Calculated properties

Task: estimate the HSE result for the (11-20) surface of RhCoNiAl3 [P3m1] (8.2 Å film).
Answer: electronic density of states near the Fermi level (within about 0.2 eV) 0.293 states/eV per atom, DOS spin polarization near EF 17.65 % and maximum local spin moment 1.647 μB

Q: What does HSE06+D3(BJ) give for a sheet of Sc2PTe2 [R-3m] (1 layer)?
A: The electronic density of states near the Fermi level (within about 0.2 eV) is 0.373 states/eV per atom.

Task: estimate the HSE result for PtPd₅(112̄0) surface [#187] (d_slab = 6.8 Å).
Answer: electronic density of states near the Fermi level (within about 0.2 eV) 1.257 states/eV per atom

Task: estimate the GGA-PBEsol result for CdSn₄Te₅(001) surface [#139] (d_slab = 15.5 Å).
Answer: electronic density of states near the Fermi level (within about 0.2 eV) 0.134 states/eV per atom

Q: What does HSE give for Hf₅Te₄(110) surface [#87] (d_slab = 7.5 Å)?
A: The electronic density of states near the Fermi level (within about 0.2 eV) is 0.189 states/eV per atom.

Q: What does HISS give for Y₄N₃(112̄0) surface [#166] (d_slab = 8.6 Å)?
A: The electronic density of states near the Fermi level (within about 0.2 eV) is 0.522 states/eV per atom.

Task: estimate the DFT-LDA result for LaCo2Ga5 [Immm].
Answer: electronic density of states near the Fermi level (within about 0.2 eV) 0.534 states/eV per atom

Q: What does GGA-PBEsol give for Zr₃FeAl₃Si₂(101̄0) surface [#189] (d_slab = 22.8 Å)?
A: The electronic density of states near the Fermi level (within about 0.2 eV) is 0.592 states/eV per atom.